DFT results

crystal & space group & case & theory & remark & result \\
\hline
adsorbed Cl2 on CH3-terminated amorphous SiO2, with 4.1 CH3 per nm² bonded to surface Si & - & coverage 0.69 per nm², reacted: split into CH3Cl (with CH3 from the surface, unbound) and Cl (on Si), 1 Cl-Cl bond opened & rev-vdW-DF2//r²SCAN+rVV10 & not checked against measurements; one small patch, and a learned potential made the glass; other products may be lower & ΔE_ads, reactive, from the gas phase (exothermic < 0) -3.40 eV \\
NaPd3O4 & Pm-3n & r2SCAN structure & r²SCAN + Boltzmann transport with a constant mean free path & not checked against measurements & three-axis average of the transverse orbital MR at a field-mean free path product of 100 T nm 1.2 %; three-axis average of the transverse orbital MR at a field-mean free path product of 1000 T nm 34 %; orbital magnetoresistance with field parallel to current (average of three axes, B times mean free path = 100 T nm) 0.32 %; orbital magnetoresistance with field parallel to current (average of three axes, B times mean free path = 1000 T nm) 4.1 % \\
ZnInGaO4 & R3m & vanadium (V, which isn't a vacancy) on In's site & hybrid DFT (HSE06) & less sure for a partly filled d or f shell; the host's gap may be too narrow; this method missed its lab check & (2+/1+) defect level above the top of the valence band 1.00 eV; (2+/1+) defect level below the bottom of the conduction band 2.04 eV; (1+/0) defect level above the top of the valence band 1.92 eV; (1+/0) defect level below the bottom of the conduction band 1.11 eV \\
monoclinic polymorph of ZrO2 (space group P21/c) & - & clamped to the polar phase's (011) plane at +2% biaxial strain, in its own lowest orientation & r²SCAN+rVV10 & - & Zr effective coordination number 6.7; mean bond length around Zr 2.140 Å; O effective coordination number 3.4; mean bond length around O 2.136 Å \\
O-substituted wurtzite AlN (anion-site fraction 6.25%) with compensating cation vacancies (cation-site fraction 2.08%) & - & stress-free, Al47N45O3 cell, single domain & r²SCAN+rVV10 & not checked against measurements & second-order elastic constant C11 391 GPa; second-order elastic constant C12 135 GPa; second-order elastic constant C13 105 GPa; second-order elastic constant C33 365 GPa; second-order elastic constant C44 117 GPa \\
HCl attack on a Sc(OH)F(H2O)-OSc(OH)2(H2O) cluster representing Sc2O3 with Sc–O bond rupture in aqueous medium & - & 3 further explicit waters, etchant at 1 mol/L, its parts already together, a path on which the metal first binds the new group & ωB97M-V/C-PCM//B3LYP-D4 & this method missed its lab check; the metal has fewer neighbors than in many solids, so may react far more easily than its film; the metal may hold too few waters; ωB97M-V's barriers on metals are below measured ones; forms with a further bridge, which can be much lower, were left out & ΔG‡(25 °C, largest rise from reactants or any earlier minimum) 67.5 kJ mol⁻¹; lg(k/s⁻¹) per bond from Eyring theory at 25 °C and c(preassociated etchant) = 1 mol/L 1.0 \\
MgAl2O4 & Fd-3m & cleavage on the (100) plane, spinel structure, a corrugated cut whose sides interlock by 0.22 Å, with O outermost on both sides & DFT (r2SCAN) & not checked against measurements; the slab may have begun to change phase, so it may depend on the thickness & relaxed work of separation W_sep in the 1×1 surface cell (both surfaces combined) 4.23 J/m² \\
aqueous reaction Si(NHSiH3)2F-NHSiH3 + HF + CH3COOH (Si–N cleavage, silicon nitride cluster model) & - & 3 further explicit waters, etchant at 1 mol/L, its parts already together, an alternative to the lowest path found, associative path & ωB97M-V/SMD//B3LYP-D4 & this method missed its lab check; ωB97M-V's Si-N barriers are far below those from measured etch rates & ΔG‡(25 °C, largest rise from reactants or any earlier minimum) 46.5 kJ mol⁻¹ \\
alpha-Al2O3 & R-3c & C on Al's site next to a vacancy of Al, charge +1, spin 3/2, about C1 symmetry, nucleus: O with 4 Al at 1.86 to 2.04 Å, 6.26 Å from the atom with the most spin & r²SCAN on HSE06 geometries & a state with opposed spins is lower; the ground state is unsure; in a test radical the isotropic part was over 25% off the all-electron value & Fermi contact hyperfine coupling a_iso of ¹⁷O -10.4 MHz; uniaxial hyperfine constant b of the oxygen-17 nucleus (A∥ = a + 2b) -8.07 MHz \\
gas-phase reaction Pt(MeCp)Me3 → Pt(MeCp)Me2 + Me & - & - & a collision-limit estimate on r²SCAN-D4//PBE0-D3(BJ) & not checked against measurements & upper-bound log10 k(p→∞) at 200 °C, with k in s⁻¹ -3.0; upper-bound log10 k(p→∞) at 300 °C, with k in s⁻¹ 0.8; upper-bound log10 k(p→∞) at 400 °C, with k in s⁻¹ 3.5 \\
gas-phase dissociative electron attachment e⁻ + GeH2(NMe3) → GeH(NMe3)⁻ (as loosely held pieces) + H & - & - & PBE0-D3(BJ)//ωB97X-D3(BJ) & not checked against measurements & thermodynamic threshold energy at 0 K 2.61 eV \\
rhodium silicide & P213 & rhodium–silicon divacancy & DFT (PBEsol) & the same calculation in r2SCAN missed its lab check on diffusion in compounds & effective formation energy at 300 °C and exact stoichiometry 2.45 eV \\
amorphous In-Ga-Zn oxide (In:Ga:Zn = 1:1:2) & - & O atom (bonded to 1 In, 1 Ga and 1 Zn; 3.30 Å from the defect) at interstitial H (charge +1; as a hydroxyl; nearest metals Zn at 2.3 Å, In at 2.5 Å, Zn at 2.6 Å, In at 2.7 Å and Zn at 3.2 Å) & DFT (r2SCAN) & not checked against measurements; a learned potential made the glass; without the cell's charged background, about 0.2 eV higher per unit of positive charge; with the core hole its sign may differ & initial-state O 1s core-level shift (CLS) from the mean O binding energy in the defect-free film -0.24 eV; initial-state O 1s core-level binding energy shift relative to the same atom in the defect-free structure 0.13 eV \\
ruthenium metal & P63/mmc & exchange of a solute Sn atom with a neighboring Ru vacancy, 2.7 Å jump with fractional vector 1, 1, 0 & PBEsol + a wind-force scattering model & the same calculation in r2SCAN missed its lab check; its sign is often wrong in transition metals & K (= Z*w·ρ, j ∥ jump direction, negative along the electron flow) 82 μΩ·cm \\
monoclinic hafnium dioxide & - & Rh_i defect, net spin 0 μB at charge +1 and 1 μB at charge 0 & DFT (r2SCAN) & one charge is never the lowest (negative U); such values missed their lab check & lattice relaxation energy in charge state +1, starting from the relaxed structure of charge state 0 1.58 eV; Huang–Rhys factor in charge state +1, starting from the geometry of charge state 0 66; 1D effective phonon energy ħΩ, charge +1, +1/0 CCD 21 meV; 1D effective phonon energy ħΩ, charge 0, +1/0 CCD 20 meV \\
beta-gallia & - & H_i–Al_Ga pair, charge +1, on the Ga site with 6 O at 1.94 to 2.08 Å, atom: Ga with 4 O at 1.81 to 1.94 Å, 2.3 Å from the defect & r²SCAN ΔSCF & such values missed their lab check, which had only other elements & Ga 2p binding energy shift with respect to the corresponding site in the pristine bulk 0.79 eV; ΔEB(Ga 2p) relative to the perfect-crystal Ga site average 0.83 eV; initial-state term of ΔEB(Ga 2p) (defective minus perfect crystal, same site) 0.76 eV; final-state relaxation contribution to the Ga 2p BE shift from the perfect-lattice value at the same site 0.03 eV \\
CoCp2 adsorbed on bare Co(0001) & - & coverage 1.19 per nm², intact & rev-vdW-DF2 & partly dissociated, with a bond stretched by over 18%; at best metastable, as a reacted form is lower in r2SCAN+rVV10 & nearest adsorbate Co–surface Co bond distance 2.25 Å \\
bare W(110) & - & reaction RuCp2 → C10H9Ru* + H* (by C-H scission; RuCp2 = bis(cyclopentadienyl)ruthenium), 1.13 nm² cell, gas at 10 Pa & transition-state theory on optB88-vdW//r²SCAN+rVV10 & r2SCAN+rVV10 missed its lab check on sticking probabilities; crowded by its periodic images; the adsorbed molecule has a nearly broken bond; with estimated vibrations & Arrhenius activation energy for reaction from the adsorbed state (250 °C) 0.11 eV; log10 of the first-order rate constant for reaction of the adsorbed species, in s⁻¹, at 250 °C 12.0 \\
H-covered Si(001)-2×1 & - & reaction GeH4(g) + H* → GeH3* + H2(g) (exchange with a surface group; the molecule's Ge atom gives one of its own H atoms to the leaving group, and takes the surface's) at a surface Ge atom next to Ge, 2.36 nm² cell & transition-state theory on r²SCAN+rVV10 & not checked against measurements; a lower path may exist & log₁₀ of the rate of crossing the barrier from the gas, per free site, in s⁻¹, at p = 1 Torr and T = 400 °C -9.3; log₁₀ of the rate of crossing the barrier from the gas, per free site, in s⁻¹, at p = 1 Torr and T = 600 °C -5.9; log₁₀ of the rate of crossing the barrier from the gas, per free site, in s⁻¹, at p = 1 Torr and T = 800 °C -3.8; log₁₀ of the rate of crossing the barrier from the gas, per free site, in s⁻¹, at p = 1 Torr and T = 1000 °C -2.2 \\
amorphous oxide with a metal composition of In:Ga:Zn = 10:1:1 & - & O atom (bonded to 3 In at 2.10 to 2.12 Å), defect-free, quenched sample 4 & LAK on r²SCAN geometries & such values missed their lab check; a learned potential made the glass & ¹⁷O quadrupolar coupling constant C_Q 4.45 MHz \\
gas-phase reaction Ti(OMe)4 + HF → TiF(OMe)3 + MeOH & - & - & ωB97M-V//PBE0-D3(BJ) & not checked against measurements & ΔH_298K for the reaction -49.2 kJ mol⁻¹; G(products) − G(reactants) at 298 K and 1 bar -54 kJ mol⁻¹; G(products) − G(reactants) at 500 K and 1 bar -59 kJ mol⁻¹; G(products) − G(reactants) at 700 K and 1 bar -63 kJ mol⁻¹ \\
gas-phase reaction ZrCl3 → ZrCl2 + Cl & - & - & ωB97M-V//PBE0-D3(BJ) & not checked against measurements; a ground state's spin is unsure & ΔH_298K of reaction 513.1 kJ mol⁻¹ \\
neutral Zr atom interacting with a neutral Ta atom in vacuum & - & lowest electronic state found, relative to the separate atoms & scalar-relativistic r²SCAN & not checked against measurements; r2SCAN's free Zr atom has a configuration that isn't the lowest in CCSD(T); lacks spin-orbit coupling, which matters here & E_int at R = 1.8 Å -0.140 eV; E_int at R = 2 Å -2.710 eV \\
electron-induced breakup of a free Ag(PH3) molecule into atomic silver, the PH3⁺ cation and 2 outgoing electrons & - & - & ωB97M-V//ωB97X-D3(BJ) & not checked against measurements & thermodynamic threshold energy at 0 K 10.01 eV \\
non-crystalline Ga-Zn oxide of metal composition Ga:Zn = 1:5 & - & Zn atom (bonded to 4 O at 1.96 to 2.00 Å), defect-free, quenched sample 2 & DFT (r2SCAN) & such values missed their lab check; a learned potential made the glass & ⁶⁷Zn quadrupolar coupling constant C_Q -15.6 MHz; electric-field-gradient (EFG) asymmetry η 0.80 \\
elementary step CCHCC(C)O* + * → CCHC* + CCO* on Ir(211) & - & - & harmonic transition-state theory on optB88-vdW//rev-vdW-DF2 & the same calculation in rev-vdW-DF2 missed its lab check on barriers & log10 k_fwd (s⁻¹) at 200 °C 4.0; log10 k_fwd (s⁻¹) at 300 °C 5.7; log10 k_fwd (s⁻¹) at 400 °C 6.9; log10(k_rev/s⁻¹) at 300 °C, per site at unit coverages 2.6 \\
hcp Ru(0001) / 4 atomic planes of CsCl-type NiAl(110) / hcp Ru(0001) junction & - & listed from the bottom up, matched at 13:7:13 surface cells, strained by up to 1.5%, close-packed rows parallel & RPBE & the same calculation in r2SCAN missed its lab check; an idealized interface & interfacial adhesion energy of the top Ru on NiAl 3.42 J/m² \\
elementary step CH3CC* + * → CH2CC* + H* on Al3Ta(110) with Al termination & - & - & harmonic transition-state theory on rev-vdW-DF2 & this method missed its lab check on barriers & log10 k_fwd (s⁻¹) at 200 °C -0.2; log10 k_fwd (s⁻¹) at 300 °C 2.0; log10 k_fwd (s⁻¹) at 400 °C 3.6; log10(k_rev/s⁻¹) at 300 °C, per site at unit coverages 5.9 \\
the gas-phase reaction SnCl2(C2H4) → SnCl2 + C2H4 & - & - & a collision-limit estimate on PBE0-D3(BJ) & not checked against measurements; a ligand is only loosely held & upper-bound log10 k(p→∞) at 200 °C, with k in s⁻¹ 12.7 \\
amorphous In-Ga-Zn oxide (In:Ga:Zn = 1:3:6) & - & O atom (bonded to 1 Ga and 2 Zn; 2.78 Å from the defect) at interstitial H (charge +1; as a hydroxyl; nearest metals Zn at 2.5 Å, Zn at 2.7 Å, In at 2.7 Å, Zn at 2.7 Å and Ga at 2.8 Å) & LAK on r²SCAN geometries & such values missed their lab check; a learned potential made the glass; includes a lasting rearrangement of the glass & ¹⁷O quadrupolar coupling constant C_Q 5.92 MHz \\
otherwise H-covered Si(001)-2×1 with unrebonded SB steps & - & reaction Si2H5* + H* → SiH2* + SiH4(g) (elimination from an adsorbed fragment; the group's SiH3 leaves with the other site's H) at two neighbouring atoms of a step's edge (Si-Si2H5 and Si-H), 4.73 nm² cell & r²SCAN+rVV10 & - & zero-point correction to the activation barrier -0.05 eV; ZPE contribution to the reaction energy, taken to the separated products -0.05 eV \\
a parallel bilayer of InSe sliding from AbbA BccB to AbbA CaaC stacking & - & under a vertical pressure of 2 GPa, sites lettered from the bottom, anions in capitals & rev-vdW-DF2 & not checked against measurements; sensitive to the choice of valence shells & shear-type domain boundary energy (Frenkel-Kontorova) 0.930 eV/nm; Frenkel-Kontorova tensile soliton energy 1.536 eV/nm; tensile domain wall width (Frenkel-Kontorova model) 3.76 nm \\